| Crystal | Space group | Method | Remark | Excess enthalpy over a mechanical mixture of Pmmm Fr3RbAg4 and Pmmm Fr3RbCu4 [meV/atom] |
|---|---|---|---|---|
| Fr3RbCu3Ag | Fmmm | BEEF-vdW | doubtful: it includes the strain energy of another functional's geometry | 1.320 |